{"formula": "rhombohedral TcFrF6", "sg": "R-3m, rhombohedral", "xc": "HSE06", "calculated band gap [eV]": 1.99}
{"formula": "cubic SnFeMnTi", "sg": "F-43m, cubic", "xc": "r²SCAN", "volume [Å³ per atom]": 15.6}